DFT results

CsKRb2Li4Te4 (space group I4mm, no. 107), +0.75% biaxial strain parallel to (001) by PET-OMat-S (machine-learned potential) -> energy difference ΔE with respect to the unstrained lattice 0.354 meV per atom, average in-plane stress (σxx + σyy)/2 (tensile > 0) 0.231 GPa
B1 AlN, (110) biaxial strain, ε∥ = -3%, ε⊥ = 0 by r²SCAN -> energy difference ΔE with respect to the unstrained lattice 37.88 meV per atom, average in-plane stress (σxx + σyy)/2 (tensile > 0) -25.80 GPa
ScGaAl2N4 (space group P-42m, no. 111), (001) biaxial strain, ε∥ = +1.5%, ε⊥ = 0 by SCAN+rVV10 -> energy difference ΔE with respect to the unstrained lattice 6.486 meV per atom, average in-plane stress (σxx + σyy)/2 (tensile > 0) 5.636 GPa
ZrHf2SSe5 (space group P3m1, no. 156), -1% uniaxial deformation along [11-20] by r2SCAN+rVV10 -> energy difference ΔE with respect to the unstrained lattice 0.956 meV per atom, uniaxial stress σ (positive in tension) -1.239 GPa
MgSc2HfN4 (space group P2/m, no. 10), +3% axial strain along [100] at fixed cross-section by PET-OMAD-S (machine-learned potential) -> energy difference ΔE with respect to the unstrained lattice 12.05 meV per atom, uniaxial stress σ (positive in tension) 11.28 GPa
MgHgS2 (space group P3m1, no. 156), +1.5% uniaxial deformation along [1-100] by GGA-PBEsol -> energy difference ΔE with respect to the unstrained lattice 0.791 meV per atom, uniaxial stress σ (positive in tension) 0.719 GPa
TaCu2In (space group Fm-3m, no. 225), +2% biaxial strain parallel to (110) by PET-OMat-S (machine-learned potential) -> energy difference ΔE with respect to the unstrained lattice 7.654 meV per atom, average in-plane stress (σxx + σyy)/2 (tensile > 0) 3.760 GPa
InAl3N4 (space group P3m1, no. 156), (0001) biaxial strain, ε∥ = +2.4%, ε⊥ = 0 by WC -> energy difference ΔE with respect to the unstrained lattice 17.13 meV per atom, average in-plane stress (σxx + σyy)/2 (tensile > 0) 9.186 GPa
Sn2GeSi (space group Pmm2, no. 25), +1.5% biaxial strain parallel to (001) by GFN1-xTB (tight binding) -> energy difference ΔE with respect to the unstrained lattice 2.808 meV per atom, average in-plane stress (σxx + σyy)/2 (tensile > 0) 1.089 GPa
Lu2O2Te (space group P-3m1, no. 164), -1% biaxial strain parallel to (10-10) by r2SCAN+D4 -> energy difference ΔE with respect to the unstrained lattice 2.504 meV per atom, average in-plane stress (σxx + σyy)/2 (tensile > 0) -2.297 GPa
InAlB2N4 (space group Pm), -2.25% uniaxial strain along [001] by GGA-PBEsol -> energy difference ΔE with respect to the unstrained lattice 5.876 meV per atom, uniaxial stress σ (positive in tension) -9.106 GPa
CsHO (space group Cmc21, no. 36), (001) biaxial strain, ε∥ = +3%, ε⊥ = 0 by r2SCAN+D3(BJ) -> energy difference ΔE with respect to the unstrained lattice 4.823 meV per atom, average in-plane stress (σxx + σyy)/2 (tensile > 0) 1.291 GPa
Tl2ZrF6 (space group P-3m1, no. 164), +2% biaxial strain parallel to (0001) by r²SCAN -> energy difference ΔE with respect to the unstrained lattice 2.097 meV per atom, average in-plane stress (σxx + σyy)/2 (tensile > 0) 0.953 GPa
ZnS (space group P63mc, no. 186), +0.5% uniaxial deformation along [1-100] by r2SCAN+D3(BJ)-ATM -> energy difference ΔE with respect to the unstrained lattice 0.149 meV per atom, uniaxial stress σ (positive in tension) 0.506 GPa
Sr2Ge (space group Fm-3m, no. 225), -1.5% uniaxial deformation along [111] by r²SCAN -> energy difference ΔE with respect to the unstrained lattice 1.083 meV per atom, uniaxial stress σ (positive in tension) -0.586 GPa
Zn4Se3Te (space group Pmm2, no. 25), shear strain of +3.6% between the [100] and [001] directions by LDA -> energy difference ΔE with respect to the unstrained lattice 1.443 meV per atom, stress in shear 0.583 GPa
Ga7P3As2Sb2 (space group R3m, no. 160), shear strain of +1.2% between the [11-20] and [0001] directions by r²SCAN -> energy difference ΔE with respect to the unstrained lattice 0.414 meV per atom, stress in shear 0.475 GPa
CdAs2 (space group I4122, no. 98), +1.6% uniaxial deformation along [001] by LDA -> energy difference ΔE with respect to the unstrained lattice 1.173 meV per atom, uniaxial stress σ (positive in tension) 1.016 GPa
In4Se3S (space group R3m, no. 160), +1% uniaxial deformation along [11-20] by r2SCAN+D3(BJ) -> energy difference ΔE with respect to the unstrained lattice 0.544 meV per atom, uniaxial stress σ (positive in tension) 0.601 GPa
Ge2Si (space group I41/amd, no. 141), (110) biaxial strain, ε∥ = +2%, ε⊥ = 0 by MS2 -> energy difference ΔE with respect to the unstrained lattice 10.04 meV per atom, average in-plane stress (σxx + σyy)/2 (tensile > 0) 3.596 GPa
Ca3SeC3 (space group P-6m2, no. 187), -2.25% axial strain along [0001] at fixed cross-section by r²SCAN -> energy difference ΔE with respect to the unstrained lattice 4.154 meV per atom, uniaxial stress σ (positive in tension) -3.148 GPa
2H-CuAlO2 (space group P63/mmc, no. 194), -3% uniaxial deformation along [1-100] by MS-B86bl -> energy difference ΔE with respect to the unstrained lattice 8.393 meV per atom, uniaxial stress σ (positive in tension) -8.599 GPa
GeSi10C (space group P3m1, no. 156), -1% biaxial strain parallel to (0001) by AM05 -> energy difference ΔE with respect to the unstrained lattice 2.438 meV per atom, average in-plane stress (σxx + σyy)/2 (tensile > 0) -2.051 GPa
Al3AsSb2 (space group I-4m2), +3% uniaxial strain along [001] by r²SCAN -> energy difference ΔE with respect to the unstrained lattice 5.087 meV per atom, uniaxial stress σ (positive in tension) 2.057 GPa
ZnGaAlS2O2 (space group C2, no. 5), -1% biaxial strain parallel to (001) by LDA -> energy difference ΔE with respect to the unstrained lattice 1.864 meV per atom, average in-plane stress (σxx + σyy)/2 (tensile > 0) -1.921 GPa
CoPdCu2N (space group P4/mmm, no. 123), -4.5% biaxial strain parallel to (001) by PET-OMat-S (machine-learned potential) -> energy difference ΔE with respect to the unstrained lattice 43.61 meV per atom, average in-plane stress (σxx + σyy)/2 (tensile > 0) -14.91 GPa
MgHg5Se4Te2 (space group P3m1, no. 156), +1% biaxial strain parallel to (0001) by LDA -> energy difference ΔE with respect to the unstrained lattice 1.481 meV per atom, average in-plane stress (σxx + σyy)/2 (tensile > 0) 0.828 GPa
zircon-type YVO4, +1% uniaxial deformation along [001] by PET-OMAD-S (machine-learned potential) -> energy difference ΔE with respect to the unstrained lattice 1.017 meV per atom, uniaxial stress σ (positive in tension) 2.450 GPa
Al3P2As (space group Imm2, no. 44), -1.6% biaxial strain parallel to (001) by r²SCAN -> energy difference ΔE with respect to the unstrained lattice 4.699 meV per atom, average in-plane stress (σxx + σyy)/2 (tensile > 0) -2.245 GPa
BaAgP (space group P-6m2), -3% uniaxial strain along [0001] by GGA-PBEsol -> energy difference ΔE with respect to the unstrained lattice 6.276 meV per atom, uniaxial stress σ (positive in tension) -2.618 GPa
Sc2AlGaN4 (space group C2/m, no. 12), -1.2% biaxial strain parallel to (001) by LDA -> energy difference ΔE with respect to the unstrained lattice 4.088 meV per atom, average in-plane stress (σxx + σyy)/2 (tensile > 0) -5.566 GPa
Mg4ZnSe5 (space group R3m, no. 160), +3% axial strain along [1-100] at fixed cross-section by GGA-PBEsol -> energy difference ΔE with respect to the unstrained lattice 5.369 meV per atom, uniaxial stress σ (positive in tension) 2.231 GPa